Simulation summary

* rhombohedral CuTi2V3 [R-3m]: SevenNet-0 (machine-learned potential) formation enthalpy 0.0 eV per atom